Simulation summary

r²SCAN+U shifted to the HSE06 gap predicts that Co3Sb(PO4)4 (space group Pm) has a calculated onset above band gap of 0.01 eV, an onset of direct absorption at 10 per μm of 2.08 eV, a direct absorption at 589 nm of 11 per μm and an efficiency of an ideal solar cell 0.5 μm thick by direct absorption of 17.5 %. r²SCAN+rVV10 predicts that gold uranium iodide (AuUI6) (space group C2/m) has a volume of 39.3 Å³/atom. r²SCAN predicts that intermetallic Na2AuZn3 (space group R-3m) has a quadrupole coupling size (Zn) of 11.8 MHz and a highest NQR line (Zn) of 3.45 MHz. r²SCAN gives intermetallic Sc2HfZr4Ti (space group P4/mmm) a field gradient Vzz (Hf) of -3.28 ×10²¹ V/m², a field gradient's asymmetry (Hf) of 0.22, a quadrupole coupling size (Hf) of 267 MHz, a highest NQR line (Hf) of 57.0 MHz, a field gradient Vzz (Zr) of 1.12 ×10²¹ V/m² and a field gradient's asymmetry (Zr) of 1. r²SCAN predicts that Rb2Zr3OF12 (space group R-3m) has an electron density of states mass of 27 m_e, an effective density of conduction states at 300 K of 3.6e+21 per cm³, a distance to the next conduction band of 0.00 eV, a hole mass of 34 m_e, a hole density of states mass of 18 m_e and an effective density of valence states at 300 K of 1.9e+21 per cm³. r²SCAN predicts that SrScIn4O8 (space group R3m) has a field gradient Vzz (Sr) of 2.01 ×10²¹ V/m², a field gradient's asymmetry (Sr) of 0.00, a quadrupole coupling size (Sr) of 14.8 MHz, a highest NQR line (Sr) of 2.47 MHz, a field gradient Vzz (Sc) of -2.75 ×10²¹ V/m² and a field gradient's asymmetry (Sc) of 0.00. r²SCAN+U predicts that rubidium thallium tungsten fluoride (RbTl2WF6) (space group C2/m) has an effective density of valence states at 300 K of 9e+20 per cm³, a distance to the next valence band of its spin of 0.08 eV and a distance to the valence top of the other spin of 2.76 eV. r²SCAN gives CuScGeSe3 (space group Cmcm) an electron effective mass of 0.42 m_e. r²SCAN predicts that intermetallic Hf6MoIn5 (space group Cmmm) has a field gradient Vzz (Mo) of 3.40 ×10²¹ V/m², a field gradient's asymmetry (Mo) of 0.31, a quadrupole coupling size (Mo) of 1.81 MHz and a highest NQR line (Mo) of 0.532 MHz. r²SCAN predicts that intermetallic CrRu3 (space group P63/mmc) has a quadrupole coupling size (Ru) of 4.61 MHz and a highest NQR line (Ru) of 1.33 MHz. r²SCAN gives zinc iron chromium selenide (Zn3FeCr8Se16) (space group R3m) a magnetic moment of 0.71 μB/atom. r²SCAN+U shifted to the HSE06 gap predicts that bismuth uranium titanium oxide (BiUTiO6) (space group P-31c) has an onset of direct absorption at 1 per μm of 3.31 eV, a calculated onset above band gap of 0.30 eV, an onset of direct absorption at 10 per μm of 4.30 eV, a direct absorption at 589 nm of 0.00 per μm and an efficiency of an ideal solar cell 0.5 μm thick by direct absorption of 1.3 %. r²SCAN predicts that intermetallic YIrAl11 (space group C2/m) has a states at the Fermi level of 0.39 per eV per atom. HSE06 gives Sc3N2S (space group P63/mmc) a calculated band gap of 0.00 eV. r²SCAN predicts that AmGeF7 (space group P21) has a field gradient Vzz (Ge) of 0.75 ×10²¹ V/m², a field gradient's asymmetry (Ge) of 0.85, a quadrupole coupling size (Ge) of 3.54 MHz and a highest NQR line (Ge) of 0.553 MHz. r²SCAN gives intermetallic Sc2Ni2Ga (space group C2/c) a colour CIELAB (L*) of 77, a colour CIELAB (a*) of 2, a colour CIELAB (b*) of 2 and a colour CIELAB (C*) of 3. r²SCAN+U predicts that Li4Cu3Cr3Sb2O16 (space group Cm) has a magnetisation of 0.12 T and a spin polarisation at Fermi level of 100 %. r²SCAN gives hafnium germanide (Hf3Ge) (space group P42/n) an elastic constant (C16) of -1.8 GPa. r²SCAN gives recoil-free γ-ray resonance absorption by tin-119 in Y3IrPt2In2Sn (space group Amm2) an isomer shift against CaSnO3 or SnO2 (Sn) of 1.64 mm/s, a quadrupole splitting (Sn) of 0.16 mm/s, a field gradient Vzz (Sn) of -1.97 ×10²¹ V/m² and a field gradient's asymmetry (Sn) of 0.21. r²SCAN predicts that europium aluminum fluoride (EuAlF5) (space group Immm) has an electrons per atom (filled shells, Eu 5d) of 0.6, a band centre from the valence band top (filled shells, Eu 5d) of -8.65 eV, an electrons per atom (filled shells, Eu 4f) of 7.0, a band centre from the valence band top (filled shells, Eu 4f) of -0.09 eV, an electrons per atom (filled shells, Al 3p) of 0.5 and a band centre from the valence band top (filled shells, Al 3p) of -9.67 eV. r²SCAN predicts that LiCu2AsS4 (space group I-42m) has an electron mass (in the ab plane) of 0.85 m_e and an electron mass (along c) of 5.8 m_e. HSE06 predicts that intermetallic Y3CoSn3 (space group C2/m) has a calculated band gap of 0.00 eV. r²SCAN+rVV10 shifted to the HSE06 gap predicts that sodium lead indium chloride (NaPb2InCl8) (space group P2/m) has an onset of direct absorption at 1 per μm of 3.84 eV, a calculated onset above band gap of 0.22 eV, an onset of direct absorption at 10 per μm of 4.22 eV, a direct absorption at 589 nm of 0.00 per μm and an efficiency of an ideal solar cell 0.5 μm thick by direct absorption of 0.2 %. r²SCAN predicts that barium aluminum phosphide (BaAl2P2) (space group P21/c) has an electron mass (at 6° from the normal to the ab plane) of 0.53 m_e, an electron mass (along b) of 0.86 m_e and an electron mass (at 6° from a) of 0.95 m_e. r²SCAN gives copper zinc oxide (Cu2ZnO4) (space group I41/a) a mean Bader charge (Cu) of 1.24 e, a mean Bader charge (Zn) of 1.42 e and a mean Bader charge (O) of -0.98 e. r²SCAN+U predicts that sodium barium neptunium chloride (NaBaNpCl6) (space group P-31c) has a nearest neighbours (Np–Cl) of 2.76 Å, a nearest neighbours (Na–Cl) of 2.79 Å and a nearest neighbours (Ba–Cl) of 3.09 Å. r²SCAN+rVV10 gives BaAuSb (space group I41md) a permittivity at 633 nm (ε1) of 3.3 and a permittivity at 633 nm (ε2) of 24. r²SCAN predicts that Sc5ZrN6 (space group C2/m) has an absorption of a small sphere in water (400 to 700 nm) of 3.7 μm²/μm³ and an absorption of a small sphere in water (700 to 1350 nm) of 25 μm²/μm³. r²SCAN+rVV10 predicts that recoil-free γ-ray resonance absorption by tin-119 in thallium yttrium tin bromide (TlYSnBr6) (space group P-31c) has an isomer shift against CaSnO3 or SnO2 (Sn) of 4.23 mm/s, a quadrupole splitting (Sn) of -0.07 mm/s, a field gradient Vzz (Sn) of 0.80 ×10²¹ V/m² and a field gradient's asymmetry (Sn) of 0.00. r²SCAN gives Cu8Ge (space group I4/mmm) a reflectance (450 nm) of 55 %, a reflectance (550 nm) of 66 %, a reflectance (633 nm) of 80 % and a reflectance (650 nm) of 82 %. r²SCAN predicts that intermetallic Ca2LaAg6 (space group P6/mmm) has a field gradient Vzz (Ca) of 0.12 ×10²¹ V/m², a field gradient's asymmetry (Ca) of 0.00, a quadrupole coupling size (Ca) of 0.121 MHz, a highest NQR line (Ca) of 0.026 MHz, a field gradient Vzz (La) of 3.11 ×10²¹ V/m² and a field gradient's asymmetry (La) of 0.00. r²SCAN predicts that Sr2Cu2TeSeF2 (space group P4mm) has a density of 5.85 g/cm³.